Computed values

compound & system & theory & E_vac − E_F [eV] \\
\hline
TaS2 (tantalum disulphide) & two-dimensional crystal, 180°-twisted bilayer, S-on-Ta stacking & rSCAN & 6.13 \\